First-principles data

| Compound | Space group | Case | Theory | Remark | Result |
|---|---|---|---|---|---|
| gas-phase reaction MoO2Br2 + Si(OH)(OSiH3)3 → MoO2(OH)Br + SiBr(OSiH3)3 | - | second reactant: a molecular model of a lone silanol; surface modeled: silica | ωB97X-D3(BJ) | - | entropy of reaction at 298 K and 1 bar 4.2 J/(mol K); zero-point energy correction to the reaction enthalpy -1.8 kJ/mol |
| amorphous In-Ga oxide (In:Ga = 2:1) | - | O atom (bonded to 3 In and 1 Ga; 2.59 Å from the defect) at interstitial H (charge -1; as H on metal; nearest metals In at 1.9 Å, Ga at 2.4 Å, In at 2.6 Å, Ga at 2.9 Å and In at 3.0 Å) | DFT-r2SCAN | such values missed their lab check; a learned potential made the glass; usually not the lowest form at this charge | ¹⁷O quadrupolar coupling constant C_Q -3.66 MHz; asymmetry parameter η of the electric field gradient tensor 0.40 |
| monoclinic HfO2 | P21/c | Na on Hf's site, net spin 0 μB at charge -1 and 1 μB at charge -2 | DFT-HSE06 | one charge is never the lowest (negative U); such values missed their lab check | reorganization energy in charge state -2, from the optimized geometry of charge state -1 4.54 eV |
| Cu_3/GaAs(110) (clean surface) | - | lowest heaped or upright form | r2SCAN+rVV10 | an atom lies within the surface | shortest intracluster Cu–Cu distance 2.43 Å; closest contact with a surface Ga atom 2.37 Å; total Bader charge of the cluster 0.43 e; m_s of the cluster (Hirshfeld, net) 0.1 μB; cluster/support interaction energy with the isolated cluster kept at its adsorbed geometry (positive for attraction) 6.09 eV |
| a-SiO2 (4.1 OH/nm²) | - | reaction O-H* + PH2(tBu) → O-PH2* + isobutane (PH2(tBu) = (tert-butyl)phosphine), 1.45 nm² cell | r2SCAN+rVV10 | not checked against measurements; one patch of a glass that a learned potential made; the slab has a lower form | reaction energy to the fully separated products, referenced to the separated reactants -0.38 eV |
| Mo(110) with half a monolayer of O adsorbed at three-fold hollows in a (2×1) pattern | - | Cl atom (in Cl4Ta; bonded to Ta, and to Mo of the surface) of reacted TaCl5 (split into Cl4Ta (on Mo and O) and Cl (on Mo)), coverage 0.89 per nm² | PBEsol ΔSCF on r2SCAN+rVV10 geometries | its lab check passed, but had no case like this; other products may be lower | Cl 2p3/2 BE (vs. E_F, one-point calibration to experiment) 199.00 eV |
| the gas-phase dissociative electron attachment e⁻ + WO(NMe2) → W(NMe2) + O⁻ | - | - | B2GP-PLYP-D3(BJ)//ωB97X-D3(BJ) | not checked against measurements | thermochemical threshold E_th(0 K) 6.09 eV |
| sphalerite ZnSe | - | interstitial H (H(i)) diffusion, path: the lowest for long-range travel, charge +1 | DFT-HSE06 | not checked against measurements | diffusion energy barrier 0.61 eV; migration volume (positive if pressure raises the barrier) -6.7 Å³; biaxial strain sensitivity of the activation energy for migration, (001) plane, tension positive, signed minimum over orientations 3 meV/%; biaxial strain sensitivity of the activation energy for migration, (001) plane, tension positive, signed maximum over orientations 60 meV/%; smallest signed change in migration barrier per unit tensile strain over all orientations, uniaxial stress along [110] 2 meV/%; maximum strain derivative of the migration barrier over orientations, uniaxial stress along [110] (tensile strain positive) 55 meV/% |
| glassy InGaZnO4 | - | O atom (bonded to 1 In, 1 Ga and 2 Zn; 3.48 Å from the defect) at interstitial H (charge +1; as a hydroxyl; nearest metals Ga at 2.4 Å, In at 2.5 Å, In at 2.7 Å, In at 2.9 Å and In at 3.0 Å) | DFT-r2SCAN | not checked against measurements; a learned potential made the glass; without the cell's charged background, about 0.2 eV higher per unit of positive charge; with the core hole its sign may differ | initial-state ΔBE(O 1s) vs. the O mean in the defect-free film 0.32 eV; initial-state O 1s core-level shift (CLS) from the same atom's binding energy in the pristine structure 0.10 eV |
| diamond cubic Si | - | substitutional Nb impurity, charge -1, 2 unpaired electrons, no free-carrier scattering, 1e20 defects/cm³ | r2SCAN + T-matrix and Boltzmann transport | this method missed its lab check on dopants that give free carriers; leaves out scattering by the defect's spin or reorientation | average mass-only phonon-defect scattering rate at 1 THz 0.16 ns⁻¹; average mass-only phonon-defect scattering rate at 1.5 THz 1.0 ns⁻¹; average mass-only phonon-defect scattering rate at 2 THz 4.7 ns⁻¹; average mass-only phonon-defect scattering rate at 3 THz 130 ns⁻¹; average mass-only phonon-defect scattering rate at 4 THz 94 ns⁻¹; average mass-only phonon-defect scattering rate at 6 THz 51 ns⁻¹ |
| gas-phase reaction AlCl(OH)2 → AlCl(OH) + OH | - | - | a collision-limit estimate on CCSD(T)//PBE0-D3(BJ) | not checked against measurements | upper limit of log10 k∞ (k∞ in s⁻¹) at 200 °C -41.1; upper limit of log10 k∞ (k∞ in s⁻¹) at 300 °C -30.8; upper limit of log10 k∞ (k∞ in s⁻¹) at 400 °C -23.6 |
| AlF2I* ⟶ AlF2* + I* at the Al-terminated (110) facet of γ-phase TiAl | - | - | optB88-vdW//rev-vdW-DF2 | the same calculation in rev-vdW-DF2 missed its lab check; the top lies below the separated reactants or products | reaction barrier measured from the adsorbed reactant 0.27 eV; saddle-point energy with respect to the gaseous reactant -2.04 eV |
| reaction AlH(dmap)* → Al(dmap)* + H* on Cu(111) | - | dmap: 1-dimethylamino-2-propoxide | harmonic transition-state theory on rev-vdW-DF2 | this method missed its lab check on barriers | log₁₀ of the forward rate constant k_f (s⁻¹) at 200 °C 13.0; log₁₀ of the forward rate constant k_f (s⁻¹) at 300 °C 13.0; log₁₀ of the forward rate constant k_f (s⁻¹) at 400 °C 13.1; log10 of the reverse rate constant in s⁻¹ at 300 °C, per site at unit coverages 11.7 |
| amorphous Si3N4 with 4.3 NH2 and 4.3 NH per nm² | - | reaction N-[C2H6ClSi]* + Ru(EtCp)2 → N-Ru(EtCp)* + [C2H6ClSi]EtCp (Ru(EtCp)2 = bis(ethylcyclopentadienyl)ruthenium) at a full inhibitor layer of dichlorodimethylsilane (bound by SiMe2Cl2 + H* → SiC2H6Cl* + HCl; 2.6 per nm²), 1.16 nm² cell | ωB97M-V//r2SCAN+rVV10 | not checked against measurements; from a constrained structure, not a true saddle; its edge-sharing tetrahedra may be unusually reactive; one patch of a glass that a learned potential made; the slab has a lower form | transition-state level, with the zero of energy at the separated reactants 5.35 eV; activation energy E_a referenced to the adsorbed state 6.30 eV |
| gas-phase proton-transfer reaction MoO2Cl2 + N2H4 → MoO2(NH2NH)Cl + HCl | - | - | CCSD(T)//ωB97X-D3(BJ) | the same calculation in ωB97M-V missed its lab check on transition metals' reaction enthalpies | reaction enthalpy ΔH_r (298 K) 13.2 kJ/mol |
| O vacancy in amorphous In–Ga–Zn–O with a cation ratio In:Ga:Zn of 3:2:1 | - | 174-atom sample no. 1 | HSE06 (relaxed in HSE06) | a learned potential made the glass; not checked against measurements | activation energy for long-range migration out of the deepest trap site, charge +2 1.52 eV |
| amorphous InZnO_x (In/Zn = 1/1) | - | O atom (neighbours Zn at 2.00 Å (which has 5 O), In at 2.21 Å (6 O), In at 2.24 Å (6 O), Zn at 2.36 Å (6 O); 2.41 Å from the defect) at interstitial H (charge 0; as H on metal; nearest metals Zn at 1.7 Å, In at 2.1 Å, In at 2.4 Å, In at 3.0 Å and In at 3.3 Å) | HSE06 on r2SCAN geometries | a learned potential made the glass; the structure isn't a minimum in HSE06; this form is never the stable one in HSE06 | A_iso(¹⁷O) -30.2 MHz; smallest-magnitude principal component of the oxygen-17 hyperfine interaction -1.6 MHz; principal ¹⁷O hyperfine coupling constant of intermediate magnitude -2.2 MHz; oxygen-17 principal hyperfine parameter A of largest magnitude -86.6 MHz |
| amorphous In-Ga oxide (In:Ga = 1:2) | - | O atom (bonded to 1 In and 2 Ga at 1.86 to 2.16 Å), defect-free, quenched sample 1 | DFT-r2SCAN | such values missed their lab check; a learned potential made the glass | ¹⁷O quadrupolar coupling constant C_Q 5.33 MHz; asymmetry parameter η of the electric field gradient tensor 0.58 |
| interstitial H in amorphous Ga-Zn oxide (Ga:Zn = 5:1) | - | 174-atom sample no. 1 | HISS | a learned potential made the glass; the activation energy is too high, to judge by measurements | activation energy for long-range migration out of the deepest trap site, charge +1 1.58 eV |
| bare α-Al2O3(0001) | - | ordered monolayer of the phosphonic acid C11H25O4P (R-PO(OH)2 → RPO3H* + H*, R = 11-hydroxyundecyl, H* on a surface anion), 3.41 molecules per nm², 2 per cell | r2SCAN+rVV10 on rev-vdW-DF2 geometries | this kind of calculation missed its lab check; such changes were mostly too negative; protons moved, so the layer isn't quite the equation's product; includes a rearrangement of the surface | ΔΦ (vacuum level shift, no band bending) 0.44 eV |
| PdHfGe | P2_1/m | r2SCAN structure, axes b < a < c | PBEsol + Boltzmann transport with a constant mean free path | not checked against measurements | relative resistivity change in a transverse magnetic field (orbital effect, averaged over three axes, B times mean free path of 100 T nm) 3.2 %; relative resistivity change in a transverse magnetic field (orbital effect, averaged over three axes, B times mean free path of 1000 T nm) 82 %; orbital LMR at B × MFP = 100 T nm (mean of three axes) 1.8 %; orbital LMR at B × MFP = 1000 T nm (mean of three axes) 29 % |
| 4H-SiC | P6_3mc | interstitial O paired with a Si-site vacancy, 4H polytype, charge +1, spin 1/2, on the hexagonal site of Si, about Cs symmetry, nucleus: Si with 4 C at 1.87 to 1.98 Å, 3.15 Å from the atom with the most spin | r2SCAN on HSE06 geometries | a lower, rearranged state exists; the isotropic part lacks core polarization | ²⁹Si Fermi contact term 2.88 MHz; ²⁹Si anisotropic HFCC A_aniso (A∥ = A_iso + 2A_aniso) -0.44 MHz |
| interstitial H in amorphous In-Ga-Zn oxide (In:Ga:Zn = 2:3:1) | - | 174-atom sample no. 5, Fermi level at the conduction band minimum, against ½H2 | DD-PBE0 | a learned potential made the glass; not checked against measurements; includes a lasting rearrangement of the glass | E_form at the most stable site (OH beside 2 trapped e⁻, q = -1) -0.09 eV |
| gaseous SiI(OMe) | - | name: iodo(methoxo)silicon | ωB97X-D3(BJ) | - | internuclear separation R(Si–I) 2.502 Å; internuclear separation R(Si–O) 1.619 Å; angle subtended at Si by I and O 104 deg |